Compound, Symmetry, System, Method, Static dielectric constant
MgZnO2, "R-3m, #166", uniaxial strain ε = -0.75% along [0001], PBE+U+D3(BJ)-ATM, 16